DFT results

Crystal & Symmetry & Case & Functional & Result & measured \\
\hline
Ag2Cu3 & R-3m & - & AM05 & average DOS within approximately ±0.2 eV of the Fermi level 0.286 states/eV per atom & - \\
CsHgBr3 & Pm-3m & at 0.5 GPa & r²SCAN & average DOS within approximately ±0.2 eV of the Fermi level 0.088 states/eV per atom & - \\
L12 ZrAl3 & Pm-3m, #221 & - & DFT-LDA & average DOS within approximately ±0.2 eV of the Fermi level 0.449 states/eV per atom; mean carrier speed at the Fermi energy 7.123 10⁵ m/s & - \\
Co2Si & P63/mmc, #194 & in the Pd2Si lattice & DFT-LDA & average DOS within approximately ±0.2 eV of the Fermi level 1.826 states/eV per atom; spin polarization near the Fermi level -60.01 %; largest local magnetic moment (spin contribution) 1.267 Bohr magnetons & - \\
TiPt3Al2 & P-3m1, #164 & - & GGA-PBEsol & average DOS within approximately ±0.2 eV of the Fermi level 0.540 states/eV per atom & - \\
TiMoAl6 & C2/m, #12 & - & GGA-PBEsol & average DOS within approximately ±0.2 eV of the Fermi level 0.249 states/eV per atom & - \\
Ir & - & - & GGA-PBE & average DOS within approximately ±0.2 eV of the Fermi level 0.950 states/eV per atom; mean carrier speed at the Fermi energy 7.654 10⁵ m/s; G_VRH 221.6 GPa; E_Hill 548.7 GPa; single-crystal elastic constant C11 586.0 GPa; single-crystal elastic constant C12 230.6 GPa & shear modulus 209 GPa (fcc), Young's modulus 517 GPa (fcc, 293 K, static), C11 600 GPa (fcc, 298 K, adiabatic), C12 242 GPa (single crystal, 300 K) \\
Zn3TlPAs2 & P-6m2 & - & GGA-PBEsol & average DOS within approximately ±0.2 eV of the Fermi level 0.438 states/eV per atom & - \\